Zr3HfC2Sb2 (space group P3m1, no. 156) was studied in r²SCAN, where its shear elastic modulus equals 59.8 GPa, its elastic modulus equals 158 GPa, its Poisson's ratio σ equals 0.32, its ρ_calc equals 8.36 g/cm³, its bulk modulus (K) equals 145 GPa and its universal anisotropy index (5G_V/GR + KV/KR − 6) equals 1.8.
Within r2SCAN+rVV10, Sr2P3 (space group P21/c) is found to have a shear elastic modulus of 29.1 GPa, an elastic modulus of 72.4 GPa, a Poisson's ratio σ of 0.24, a ρ_calc of 3.63 g/cm³, a bulk modulus (K) of 46.7 GPa and a universal anisotropy index (5G_V/GR + KV/KR − 6) of 0.22.